DFT results

When Ba6Sn2NF (Fm-3m) is calculated with r2SCAN+rVV10, the states at the Fermi level per eV per atom of its element (Ba 5d) is 0.028, the states at the Fermi level per eV per atom of its element (Sn 5s) is 0.00, the states at the Fermi level per eV per atom of its element (Sn 5p) is 0.009, the states at the Fermi level per eV per atom of its element (N 2p) is 0.00 and the states at the Fermi level per eV per atom of its element (F 2p) is 0.00. When Ba2Pd6SiP (R-3m) is calculated with r2SCAN meta-GGA, the states at the Fermi level per eV per atom of its element (Ba 5d) is 0.33, the states at the Fermi level per eV per atom of its element (Pd 4d) is 0.26, the states at the Fermi level per eV per atom of its element (Si 3p) is 0.91 and the states at the Fermi level per eV per atom of its element (P 3p) is 0.23. We ran r2SCAN meta-GGA on Ba2Pd7ZnP3 (I-4m2) and found that its states at the Fermi level per eV per atom of its element (Ba 5d) is 0.33, its states at the Fermi level per eV per atom of its element (Pd 4d) is 0.38, its states at the Fermi level per eV per atom of its element (Zn 3d) is 0.006 and its states at the Fermi level per eV per atom of its element (P 3p) is 0.68. We ran r2SCAN meta-GGA on Ta4VRu3 (P4/mmm) and found that its states at the Fermi level per eV per atom of its element (Ta 5d) is 0.42, its states at the Fermi level per eV per atom of its element (V 3d) is 0.49 and its states at the Fermi level per eV per atom of its element (Ru 4d) is 0.48. We ran r2SCAN meta-GGA on Sc4RhPt2 (R-3m) and found that its states at the Fermi level per eV per atom of its element (Sc 3d) is 0.35, its states at the Fermi level per eV per atom of its element (Rh 4d) is 0.084 and its states at the Fermi level per eV per atom of its element (Pt 5d) is 0.050. We ran r2SCAN+rVV10 on La4SnBi2 (I-42d) and found that its states at the Fermi level per eV per atom of its element (La 5d) is 1.08, its states at the Fermi level per eV per atom of its element (La 4f) is 0.10, its states at the Fermi level per eV per atom of its element (Sn 5s) is 0.008, its states at the Fermi level per eV per atom of its element (Sn 5p) is 0.17, its states at the Fermi level per eV per atom of its element (Bi 6s) is 0.009 and its states at the Fermi level per eV per atom of its element (Bi 6p) is 0.13. We ran r2SCAN meta-GGA on Rh3GeB (P4/mbm) and found that its states at the Fermi level per eV per atom of its element (Rh 4d) is 0.27, its states at the Fermi level per eV per atom of its element (Ge 4s) is 0.002, its states at the Fermi level per eV per atom of its element (Ge 4p) is 0.039 and its states at the Fermi level per eV per atom of its element (B 2p) is 0.017. When CaCuSn3 (Cmmm) is calculated with r2SCAN meta-GGA, the states at the Fermi level per eV per atom of its element (Ca 3d) is 0.33, the states at the Fermi level per eV per atom of its element (Cu 3d) is 0.087, the states at the Fermi level per eV per atom of its element (Sn 5s) is 0.053 and the states at the Fermi level per eV per atom of its element (Sn 5p) is 0.28. We ran r2SCAN meta-GGA on Y3Cu5 (Cmcm) and found that its states at the Fermi level per eV per atom of its element (Y 4d) is 1.01 and its states at the Fermi level per eV per atom of its element (Cu 3d) is 0.073. We ran r2SCAN meta-GGA on Ca4Ag2Ga (R-3m) and found that its states at the Fermi level per eV per atom of its element (Ca 3d) is 0.48, its states at the Fermi level per eV per atom of its element (Ag 4d) is 0.036, its states at the Fermi level per eV per atom of its element (Ga 4s) is 0.028 and its states at the Fermi level per eV per atom of its element (Ga 4p) is 0.94. When Y8Si11 (Imm2) is calculated with r2SCAN meta-GGA, the states at the Fermi level per eV per atom of its element (Y 4d) is 0.58 and the states at the Fermi level per eV per atom of its element (Si 3p) is 0.17. When BaAuIn2Si (I4mm) is calculated with r2SCAN meta-GGA, the states at the Fermi level per eV per atom of its element (Ba 5d) is 0.34, the states at the Fermi level per eV per atom of its element (Au 5d) is 0.064, the states at the Fermi level per eV per atom of its element (In 5s) is 0.079, the states at the Fermi level per eV per atom of its element (In 5p) is 0.28 and the states at the Fermi level per eV per atom of its element (Si 3p) is 0.27. When LaCu2As2 (P4/nmm) is calculated with r2SCAN meta-GGA, the states at the Fermi level per eV per atom of its element (La 5d) is 0.18, the states at the Fermi level per eV per atom of its element (La 4f) is 0.10, the states at the Fermi level per eV per atom of its element (Cu 3d) is 0.048, the states at the Fermi level per eV per atom of its element (As 4s) is 0.016 and the states at the Fermi level per eV per atom of its element (As 4p) is 0.18. When Ni2Pt9Au (P4/mmm) is calculated with r2SCAN meta-GGA, the states at the Fermi level per eV per atom of its element (Ni 3d) is 1.91, the states at the Fermi level per eV per atom of its element (Pt 5d) is 1.06 and the states at the Fermi level per eV per atom of its element (Au 5d) is 0.34. We ran r2SCAN+rVV10 on Zr3Te4 (C2/m) and found that its states at the Fermi level per eV per atom of its element (Zr 4d) is 0.98, its states at the Fermi level per eV per atom of its element (Te 5s) is 0.004 and its states at the Fermi level per eV per atom of its element (Te 5p) is 0.11. When Y3InAl3 (C2/m) is calculated with r2SCAN meta-GGA, the states at the Fermi level per eV per atom of its element (Y 4d) is 0.82, the states at the Fermi level per eV per atom of its element (In 5s) is 0.024, the states at the Fermi level per eV per atom of its element (In 5p) is 0.22 and the states at the Fermi level per eV per atom of its element (Al 3p) is 0.25.